DFT (r2SCAN) predicts that an O atom (bonded to 3 In and 1 Zn at 1.90 to 2.40 Å) in In-Zn-O in the amorphous phase (In:Zn at. ratio 2:1) (defect-free, quenched sample 7) (remark: such values missed their lab check; a learned potential made the glass) has a ¹⁷O NMR quadrupolar coupling parameter C_Q of 0.81 MHz and a quadrupolar asymmetry parameter ηQ of 0.54.
HSE06 on r²SCAN geometries gives an O atom (bonded to 3 Ga and 1 Zn; to 2 Ga and 2 Zn without the defect; 3.92 Å from the defect) at an O vacancy holding two H (charge +2; as one H on metal and a hydroxyl; the missing O was bonded to 2 Ga and 1 Zn; nearest metals Ga at 1.5 Å, Zn at 2.4 Å, Ga at 2.5 Å, Zn at 3.1 Å and Zn at 3.3 Å) in Ga-Zn-O in the amorphous phase (Ga:Zn at. ratio 1:1) (remark: such values missed their lab check; a learned potential made the glass) a ¹⁷O NMR quadrupolar coupling parameter C_Q of 2.76 MHz.
HSE06 on r²SCAN geometries predicts that an O atom (bonded to 2 In and 1 Zn; 3.92 Å from the defect) at an O vacancy with one H 3.6 Å away (charge -1; as H on metal; the missing O was bonded to 2 In and 1 Zn; the metals nearest to the vacant site are Zn at 1.4 Å, Ga at 1.5 Å, In at 2.4 Å, Zn at 2.9 Å and Zn at 3.5 Å) in amorphous InGaZnO4 generated with a cooling rate of 3 K/ps (remark: such values missed their lab check; a learned potential made the glass; metals trap two of the electrons, and in HSE06 such forms are almost never as stable as charge +1) has a ¹⁷O NMR quadrupolar coupling parameter C_Q of 4.87 MHz.
HSE06 on r²SCAN geometries gives an O atom (bonded to 3 In and 1 Ga; to 3 In without the defect; 3.74 Å from the defect) at an O vacancy holding one H (charge +1; as H on metal; the missing O was bonded to 2 In and 2 Ga; nearest metals In at 1.9 Å, Ga at 2.0 Å, In at 2.1 Å, Ga at 2.9 Å and Ga at 3.6 Å) in In-Ga-O in the amorphous phase (In:Ga at. ratio 2:1) (remark: such values missed their lab check; a learned potential made the glass; includes a lasting rearrangement of the glass) a ¹⁷O NMR quadrupolar coupling parameter C_Q of 1.77 MHz.
HSE06 on r²SCAN geometries gives an O atom (bonded to 3 Ga and 1 Zn at 1.84 to 2.14 Å) in Ga-Zn-O in the amorphous phase (Ga:Zn at. ratio 5:1) (defect-free, quenched sample 7) (remark: such values missed their lab check; a learned potential made the glass) a ¹⁷O NMR quadrupolar coupling parameter C_Q of 3.05 MHz.